Simulation summary

compound  symmetry  functional  width of hyperbolic range [eV]  mean interband ε2 from 800 to 2500 nm
NbMo2B4  No. 71  DFT (r2SCAN)  0.00  58
Li2BaAl2Ge2  No. 166  DFT (r2SCAN)  0.00  9.2
La2Ni2Zn  Cmmm  DFT (r2SCAN)  0.00  42
Ti4GaAl  No. 123  DFT (r2SCAN)  0.02  31